Ga2AsBi in I-42d was studied in DFT (r2SCAN), where its volume per atom equals 27 A^3/atom. BaSrAu4Ag2Zn4 in C2/m was studied in PET-OMat-S (machine-learned potential), where its shear sound speed (polycrystalline) equals 1.445 km/s and its Debye temperature from elastic constants equals 172.4 K. Sc2TaNbO8 in C2 was studied in SevenNet-0 (machine-learned potential), where its shear sound speed (polycrystalline) equals 2.961 km/s and its Debye temperature from elastic constants equals 438.5 K. Mg6GeO8 in Fm-3m (-3% biaxial strain in the (001) plane) was studied in r2SCAN0, where its theoretical Eg equals 7.6 eV. VPt in P4/mmm was studied in DFT (PBEsol), where its basal-plane resistivity due to electron-phonon scattering at room temperature equals 12.02 uOhm cm, its phonon-limited electrical resistivity ρc at room temperature equals 12.17 uOhm cm, its e-ph coupling constant equals 0.322 and its electron mean free path λ (300 K) equals 8.657 nm. MnAlPb in Pnma was studied in DFT (r2SCAN) (remark: without LO-TO splitting), where its highest-frequency Γ mode without LO–TO splitting equals 303 cm-1. FeRuPt2 in P4/mmm was studied in BEEF-vdW, where its magnetization M equals 1.0 Bohr magnetons per atom. SrZn2In in F-43m (on the lattice of SrMg2In) was studied in vdW-DF3-opt2 (remark: doubtful), where its average vF equals 7.385 10⁵ m/s. Y2HfP3 in I4/mmm was studied in HISS, where its volume per atom equals 21 A^3/atom. Mo3Rh2Co in P-6m2 (at 2 GPa) was studied in DFT (r2SCAN), where its magnetization M equals 0.2 Bohr magnetons per atom. Within LAK, HfZr2S3Se3 in P3m1 (remark: doubtful: it includes the strain energy of another functional's geometry) is found to have a formation enthalpy of -1.7 eV/atom. Within HLE17, Mg2ZnCdPt2O8 in Imm2 is found to have a theoretical Eg of 1.6 eV.